DFT results

compound, symmetry, case, theory, remark, result
BN (boron nitride), F-43m, "native nitrogen interstitial, charge +1, spin 1, about D2d symmetry, nucleus: B with 4 N at 1.55 to 1.56 Å, 6.04 Å from the atom with the most spin, mean of 8 alike", r2SCAN on HSE06 geometries, in a test radical the isotropic part was over 25% off the all-electron value, isotropic ¹¹B hyperfine coupling a 1.09 MHz; axial ¹¹B hyperfine coupling b (A∥ = a + 2b) 0.08 MHz
diamond cubic Si, Fd-3m, "Al on Si's site next to B on Si's site, charge -1, spin 1/2, about C3v symmetry, nucleus: B with 3 Si at 2.04 Å and 1 Al at 2.28 Å, part of the defect and with the most spin", r2SCAN on HSE06 geometries, probably depends on the cell's size; in a test radical the isotropic part was over 25% off the all-electron value, isotropic ¹¹B hyperfine coupling a 28.0 MHz; axial ¹¹B hyperfine coupling b (A∥ = a + 2b) 12.5 MHz
hafnon (hafnium orthosilicate), -, "boron-for-silicon substitution, charge +1, spin 1, about C2v symmetry, nucleus: B with 4 O at 1.41 to 1.55 Å, part of the defect, 1.55 Å from the atom with the most spin", r2SCAN on HSE06 geometries, "a lower, rearranged state exists; in a test radical the isotropic part was over 25% off the all-electron value", isotropic ¹¹B hyperfine coupling a -20.0 MHz; axial ¹¹B hyperfine coupling b (A∥ = a + 2b) -0.94 MHz
4H-silicon carbide, P6_3mc, "defect pair of a boron-for-silicon substitution and the hydrogen interstitial, 4H polytype, charge -1, spin 1/2, on the hexagonal site of Si, about C3v symmetry, nucleus: B with 3 C at 1.66 to 1.67 Å and 1 H at 1.71 Å, part of the defect and with the most spin", DD-PBE0 on HSE06 geometries, -, isotropic ¹¹B hyperfine coupling a 47.7 MHz; axial ¹¹B hyperfine coupling b (A∥ = a + 2b) 23.2 MHz; quadrupole coupling eQVzz/h of ¹¹B 1.66 MHz; net spin on the atom (in its Voronoi cell) 0.316 electrons
sinoite (disilicon dinitride oxide), -, "boron-for-silicon substitution, charge 0, spin 1/2, about C1 symmetry, nucleus: B with 1 O at 1.45 Å and 3 N at 1.56 to 1.70 Å, part of the defect, 1.7 Å from the atom with the most spin", DD-PBE0 on HSE06 geometries, -, isotropic ¹¹B hyperfine coupling a -11.9 MHz; axial ¹¹B hyperfine coupling b (A∥ = a + 2b) 1.80 MHz; quadrupole coupling eQVzz/h of ¹¹B 1.38 MHz; net spin on the atom (in its Voronoi cell) -0.013 electrons
alpha-quartz SiO2, P3221, "B on Si's site next to N on O's site, charge 0, spin 1, about C1 symmetry, nucleus: B with 3 O at 1.42 to 1.43 Å and 1 N at 1.63 Å, part of the defect, 1.63 Å from the atom with the most spin", r2SCAN on HSE06 geometries, "the ground state is unsure; HSE06, which gave the structure, may spread the hole too far; in a test radical the isotropic part was over 25% off the all-electron value", isotropic ¹¹B hyperfine coupling a -14.6 MHz; axial ¹¹B hyperfine coupling b (A∥ = a + 2b) 2.26 MHz
beta-Si3N4, P63/m, "B on Si's site next to B on Si's site, charge -1, spin 1/2, about Cs symmetry, nucleus: B with 4 N at 1.56 to 1.73 Å, part of the defect, 1.73 Å from the atom with the most spin", PBEsol on HSE06 geometries, -, isotropic ¹¹B hyperfine coupling a -12.8 MHz; axial ¹¹B hyperfine coupling b (A∥ = a + 2b) 1.55 MHz; quadrupole coupling eQVzz/h of ¹¹B 0.62 MHz; net spin on the atom (in its Voronoi cell) -0.007 electrons
zinc-blende SiGe, F-43m, "B on Si's site next to a vacancy of Si, an ordered alloy, charge -1, spin 1, about Cs symmetry, nucleus: B with 4 Ge at 2.08 to 2.19 Å, part of the defect, 5.89 Å from the atom with the most spin", PBEsol on HSE06 geometries, -, isotropic ¹¹B hyperfine coupling a 0.40 MHz; axial ¹¹B hyperfine coupling b (A∥ = a + 2b) 0.38 MHz; quadrupole coupling eQVzz/h of ¹¹B 0.49 MHz; net spin on the atom (in its Voronoi cell) 0.010 electrons
wurtzite AlN, P63mc, "B on Al's site next to a vacancy of Al, charge -2, spin 1/2, about C1 symmetry, nucleus: B with 4 N at 1.59 to 1.68 Å, part of the defect, 1.59 Å from the atom with the most spin", PBEsol on HSE06 geometries, -, isotropic ¹¹B hyperfine coupling a -16.4 MHz; axial ¹¹B hyperfine coupling b (A∥ = a + 2b) 2.09 MHz; quadrupole coupling eQVzz/h of ¹¹B 0.43 MHz; net spin on the atom (in its Voronoi cell) -0.006 electrons
wurtzite GaN, P63mc, "B on Ga's site, charge +1, spin 1/2, about C3v symmetry, nucleus: B with 3 N at 1.53 Å, part of the defect, 2.75 Å from the atom with the most spin", DD-PBE0 on HSE06 geometries, -, isotropic ¹¹B hyperfine coupling a -0.09 MHz; axial ¹¹B hyperfine coupling b (A∥ = a + 2b) 0.60 MHz; quadrupole coupling eQVzz/h of ¹¹B 3.63 MHz; net spin on the atom (in its Voronoi cell) -0.001 electrons